## a-InGaZnO$_4$ obtained at a quenching rate of 3 K ps⁻¹, Zn atom (bonded to 5 O at 1.96 to 2.30 Å), quenched structure 5, no defects
r²SCAN results
remark: such values missed their lab check; a learned potential made the glass; the sign means little, as η is near 1
⁶⁷Zn NQCC (C_Q): -20.1 MHz
asymmetry parameter η of the electric field gradient tensor: 0.99

## M-phase (P21/c) Hf$_{0.5}$Zr$_{0.5}$O$_2$ (101) film with 5 layers of metal ions and vacuum on both sides, interleaved Hf and Zr atomic planes, adsorbate-free
LDA on r2SCAN+rVV10 geometries results
remark: not checked against measurements
surface energy per unit area (mean of both faces): 1.9 J/m2
relative energy ΔE referenced to monoclinic P21/c bulk: 999.2 meV per cation
magnitude of the vacuum-level offset between the two faces: 0.66 eV

## Al$_5$Mo (space group R$\bar{3}$c), randomly distributed substitutional Mo on Al sites, 6.2 defects per 100 lattice sites, i.e. 8% of the Al sublattice
LDA on PBEsol geometries results
g(E$_F$), electronic density of states per atom at the Fermi level: 0.32 states/(eV atom)

## Al(CH$_3$)Cl$_2$ adsorbed on the (100) facet of RuAl with Al as the terminating layer
detailed balance with unit sticking on RPBE//rev-vdW-DF2 results
remark: the same calculation in rev-vdW-DF2 missed its lab check on binding energies
common logarithm of the desorption rate coefficient k$_{des}$ in s⁻¹ at 200 °C: 4.1
common logarithm of the desorption rate coefficient k$_{des}$ in s⁻¹ at 300 °C: 6.5
common logarithm of the desorption rate coefficient k$_{des}$ in s⁻¹ at 400 °C: 8.1

## O-precovered Ru(0001) (θ = 0.25 ML, hcp hollows, 2×2 structure), tetrakis(dimethylamido)hafnium adsorbed, slab cell with a surface area of 1.01 nm²
transition-state theory on optB88-vdW//r2SCAN+rVV10 results
remark: not checked against measurements; crowded by its periodic images
Arrhenius activation energy E$_a$,des for desorption of the intact molecule, T = 250 °C: 2.72 eV
lg(k$_{des}$/s⁻¹), molecular desorption, T = 150 °C: -8.7
lg(k$_{des}$/s⁻¹), molecular desorption, T = 250 °C: -2.4
lg(k$_{des}$/s⁻¹), molecular desorption, T = 350 °C: 1.8
lg(k$_{des}$/s⁻¹), molecular desorption, T = 450 °C: 4.8

## gaseous MoO2F⁻, anion of: fluorodioxomolybdenum
ωB97M-V//ωB97X-D3(BJ) results
spin degeneracy of the electronic ground state: 1

## Y in place of Hf paired with a vacancy of O at the 180° domain wall on (010) in polar orthorhombic (Pca21) Hf0.5Zr0.5O2, with the tetragonal pattern kept and the polar layers in register, cations ordered in planes that alternate along c, charge +1, defect at (0, 0, 0) and (0.25, -0.25, -0.25) of the non-polar parent's cell, 3-fold O site, one defect per 53 Å² of wall
r2SCAN on r2SCAN+rVV10 geometries results
remark: not checked against measurements; uncorrected for its images' field, which can attract the wall; the defect changes its form as the wall passes
absolute difference in defect energy between the two domains: 0.076 eV

## InGaZnO$_4$ (R3m) containing 3.1×10²¹ cm⁻³ of Si_In defects (25% of In sites), Ga/Zn layer-ordered crystal, periodic neutral dopants, pristine r2SCAN cell, no SOC
TASK on r2SCAN geometries results
remark: not checked against measurements
Fermi level position above the CBM: 1.837 eV

## gas-phase dissociation SiH3(OAc)⁺ (in loosely held pieces) → SiH3⁺ + OAc
ωB97M-V//ωB97X-D3(BJ) results
remark: not checked against measurements
dissociation energy D_0: 3.06 eV

## a-HfF$_4$, ligand transfer F* + BCl3 → Cl* + BFCl2, which hands Cl to a top Hf atom (originally bonded to 6 F), A = 1.39 nm² per surface cell
transition-state theory on HSE06-D3(BJ)//r2SCAN+rVV10 results
remark: r2SCAN+rVV10 missed its lab check on barriers; a ligand has nearly transferred in the adsorbed state; a lower path may exist; much of the barrier may be the way back from a partly reacted state; one site of one small amorphous model
log10 of the rate constant (s⁻¹) from the adsorbed state at 150 °C: 11.5
log10 of the rate constant (s⁻¹) from the adsorbed state at 250 °C: 11.9
log10 of the rate constant (s⁻¹) from the adsorbed state at 350 °C: 12.1

## SF$_6$ adsorbed on single-layer MoS$_2$ without a substrate, not dissociated, surface concentration 0.72E14 cm-2
r2SCAN+rVV10 results
total Bader charge summed over the adsorbate atoms, net of nuclear charge: -0.02 e
shift in the local vacuum level above the surface upon adsorption: -0.03 eV

## H-terminated Ge(100)-(2×1) (one H per dimer atom), band of the Ge-H stretch of GeH bonded to three Ge (2 modes per cell) at the reacting site after the step Ge-H* + MoO2Cl2 → Ge-MoO2Cl* + HCl, A$_{cell}$ = 1.3 nm²
r2SCAN+rVV10 results
remark: the product may have lower forms
harmonic frequency ω of the band's lowest-frequency mode: 2077 cm^-1
harmonic wavenumber of the highest mode in the band: 2093 cm^-1

## the reaction SiH3Br* → SiH2Br* + H* on Mo(110)
RPBE//rev-vdW-DF2 results
remark: not checked against measurements
ΔE of reaction with adsorbates at infinite separation: -0.41 eV

## alpha-quartz SiO$_2$, tin–oxygen defect pair (Sn$_{Si}$–O$_{i}$), charge 0, atom: Sn with 5 O at 1.92 to 2.39 Å, part of the defect
HSE06 ΔSCF on r2SCAN geometries results
remark: such values missed their lab check, which had only other elements
Sn 3d core-level binding energy shift relative to substitutional Sn on the Si site in charge state 0: 0.06 eV

## 2H-AlN, nitrogen vacancy (V$_{N}$), total magnetization (μB): 0 for q = +1, 1 for q = 0
HISS results
remark: from an extrapolated curve; such barriers missed their lab check, and real ones can be far lower
classical e⁻ capture barrier (CCD curve crossing, q$_{initial}$ = +1): 0.20 eV

## MgF$_2$(110) surface, reaction Mg(NH3)* + 2 F* → Mg vacancy + MgF2(NH3)(g) at a top Mg atom (originally bonded to 5 F), A = 1.58 nm² per surface cell
RPBE//r2SCAN+rVV10 results
remark: not checked against measurements
desorption energy of the volatile etch product: 4.23 eV

## fully strained (unrelaxed in-plane) epitaxial Nb layer on Zr(0001), film thickness 1 ML
r2SCAN+rVV10 results
remark: the slab's magnetism may be an artefact
electronic work function (EWF): 4.16 eV
shortest bond from the contact layer to a substrate Zr atom: 2.77 Å
absolute value of the Hirshfeld-projected spin moment per atom, top layer: 1.34 μ_B
d-band centre of the outermost atomic layer, referenced to the Fermi energy: 0.84 eV

## pristine C54 TiSi$_2$(001), C atom (bonded to H, O and 2 C) of intact adsorbed AlMe2(OiPr), surface concentration Γ = 0.64 nm⁻²
r2SCAN on r2SCAN+rVV10 geometries results
remark: the thin slab distorts; the surface is metastable, as it has a lower form; a bond of the surface opens
Bader atomic charge q(C) in the electronic ground state: 0.46 e
Bader charge on core-ionised C, counting the hole's positive charge: -0.58 e
increase in the adsorbate's Bader electron population with the core hole (an overestimate of the charge transfer): 0.42

## an isolated pair of neutral Ba and Hf atoms, lowest electronic state found, spin-unrestricted
scalar-relativistic ωB97M-V results
remark: unlike r2SCAN's
net number of unpaired electrons at 0.6 Å: 2
net number of unpaired electrons at 0.7 Å: 2
net number of unpaired electrons at 2 Å: 0.00
net number of unpaired electrons at 2.2 Å: 0.00
net number of unpaired electrons at 2.4 Å: 0.00
net number of unpaired electrons at 2.6 Å: 0.00

## hydroxylated bixbyite In2O3(111), with 3.4 bridging OH per nm², reaction O-Sn(NMe2)3* + H2O → O-Sn(NMe2)2(OH)* + HNMe2 (co-reactant's ligand exchange; following O-H* + Sn(NMe2)4 → O-Sn(NMe2)3* + HNMe2; the grafted Sn is bonded to one O of the surface), 1.78 nm² cell
HSE06-D3(BJ)//r2SCAN+rVV10 results
remark: not checked against measurements
adsorption energy before reaction (negative if bound): -0.70 eV
reaction energy from separated reactants to separated products: -0.28 eV
E$_{rxn}$ with the gaseous product still adsorbed, relative to the separated reactants: -1.56 eV
desorption energy of the volatile product: 1.27 eV

## reaction C2H5* → CH3CH* + H* on Si-terminated ZrSi2(021) (axes c < a < b)
r2SCAN+rVV10//rev-vdW-DF2 results
remark: not checked against measurements
ΔE of reaction with adsorbates at infinite separation: 0.34 eV

## amorphous In-Ga-Zn oxide (In:Ga:Zn = 3:1:1), Ga atom (bonded to 5 O; to 4 O without the defect; 3.65 Å from the defect) at an O vacancy (charge +2; the missing O was bonded to 1 In and 2 Ga; nearest metals Ga at 2.0 Å, In at 2.1 Å, Ga at 2.3 Å, Zn at 2.7 Å and In at 3.4 Å)
HSE06 on r2SCAN geometries results
remark: such values missed their lab check; a learned potential made the glass
⁷¹Ga NMR quadrupolar coupling parameter C_Q: 17.4 MHz

## eta2-CuAl, structure optimized with r2SCAN, axes chosen so that a > c > b
HSE results
ρλ product (constant mean free path, from the direction-averaged conductivity): 12.2 ×10⁻¹⁶ Ω m²

## bare NiAl(110) surface, surface Ni atom (bonded to H, 6 Al and 4 Ni, and to Si of the adsorbate; level with the adsorbate-free surface's top heavy atom; one of 2 alike) beside intact adsorbed SiH4, surface concentration Γ = 1.08 nm⁻²
PBEsol ΔSCF on r2SCAN+rVV10 geometries results
remark: its lab check passed, but had no case like this; partly dissociated, with a bond stretched by over 18%
Ni 2p3/2 core-level binding energy relative to E$_F$ (calibrated against one experimental peak): 853.34 eV
ΔBE(Ni 2p3/2) vs. the substrate peak: 0.46 eV

## w-AlN:Sc with Sc at 27.1% of cation sites, (0001) film, 0% biaxial strain, one Al$_{35}$Sc$_{13}$N$_{48}$ SQS
LDA results
remark: not checked against measurements
static relative permittivity ε$_r$ normal to c at constant strain: 9.49
κ$_{33}$ (static, fixed strain): 12.70

## Nb$_2$SnC MAX phase (space group P6$_3$/mmc)
GGA-PBEsol results
remark: not checked against measurements
areal ballistic conductance for transport normal to the (0001) plane: 0.479 ×10¹⁵ S/m²
areal ballistic conductance for transport normal to the (10$\bar{1}$0) plane: 0.751 ×10¹⁵ S/m²
areal ballistic conductance for transport normal to the (11$\bar{2}$0) plane: 0.741 ×10¹⁵ S/m²
areal ballistic conductance for transport normal to the (10$\bar{1}$1) plane: 0.745 ×10¹⁵ S/m²
⟨G/A⟩ in the ballistic limit, averaged over all plane normals: 0.678 ×10¹⁵ S/m²

## an isolated pair of neutral H and Ru atoms, lowest electronic state found, relative to the separate atoms
scalar-relativistic r2SCAN results
remark: not checked against measurements
interaction energy at a separation of 0.05 Å: 8339.6 eV
interaction energy at a separation of 0.07 Å: 5216.1 eV
interaction energy at a separation of 0.1 Å: 3046.9 eV
interaction energy at a separation of 0.125 Å: 2109.7 eV
interaction energy at a separation of 0.15 Å: 1530.2 eV
interaction energy at a separation of 0.2 Å: 895.1 eV

## the reaction CH3C(CH2)OH* → CH3C(CH)OH* + H* on Ni/Si-terminated NiSi(111)
harmonic transition-state theory on rev-vdW-DF2 results
remark: this method missed its lab check on barriers
lg(k$_{fwd}$/s⁻¹) at 200 °C: 0.8
lg(k$_{fwd}$/s⁻¹) at 300 °C: 3.3
lg(k$_{fwd}$/s⁻¹) at 400 °C: 5.0
300 °C reverse rate constant per site at unit coverages, log10(k/s⁻¹): 2.2
log10 of the reactive sticking coefficient at 300 °C: -0.5

## oxygen vacancy near the Al$_2$O$_3$/GaN(0001) interface, 2.7 Å into the amorphous Al2O3 from interface 1, the Ga face, (0001), of GaN against Al2O3, total charge +1, reaction: H in the O vacancy → the vacancy + H on a nearby anion
r2SCAN + harmonic transition-state theory results
remark: one path at one site in one model; only H's modes are counted; no tunnelling; not checked against measurements
k$_H$/k$_D$ for the forward reaction at 125 °C: 2.3
k$_H$/k$_D$ for the forward reaction at 400 °C: 1.7
H/D KIE for the reverse step at 125 °C: 4.5
H/D KIE for the reverse step at 400 °C: 2.6

## gas-phase reaction Zn(acac)2(OH2) → Zn(acac)2 + H2O, acac: acetylacetonato
ωB97M-V//PBE0-D3(BJ) results
remark: not checked against measurements; a ligand is only loosely held
bond dissociation enthalpy (BDE) at 298 K: 22.2 kJ mol⁻¹
ΔG$_{rxn}$ at 298 K and 1 bar: -14 kJ mol⁻¹
ΔG$_{rxn}$ at 500 K and 1 bar: -40 kJ mol⁻¹
ΔG$_{rxn}$ at 700 K and 1 bar: -65 kJ mol⁻¹

## bare TiN(100), reaction Mo(PhEt)2 → C16H19Mo* + H* (by C-H scission, on the surface's metal atoms; Mo(PhEt)2 = bis(ethylbenzene)molybdenum) at a full inhibitor layer of 3-hexyne (bound by hexyne → C6H9* + ½ H2; 2.8 per nm²), less one molecule per cell,, 1.78 nm² cell, gas at 10 Pa
transition-state theory on r2SCAN+rVV10 results
remark: not checked against measurements; an unconfirmed saddle; with estimated vibrations
activation energy for reaction out of the adsorbed state from the Arrhenius equation at 250 °C: 1.27 eV
log10 A (s⁻¹), reaction from the adsorbed state, 250 °C: 12.8
base-10 logarithm of the unimolecular rate constant from the adsorbed state in s⁻¹ at 250 °C: 0.6

## two-atom system of uncharged Li and O in free space, lowest electronic state obtained, classical binary collision, repulsive part of the potential only, energy in the centre-of-mass frame
scalar-relativistic LDA results
remark: not checked against measurements
diffusion cross-section Q⁽¹⁾ at E = 100 eV: 0.783 Å²
diffusion cross-section Q⁽¹⁾ at E = 300 eV: 0.348 Å²
diffusion cross-section Q⁽¹⁾ at E = 1000 eV: 0.122 Å²
diffusion cross-section Q⁽¹⁾ at E = 3000 eV: 0.0353 Å²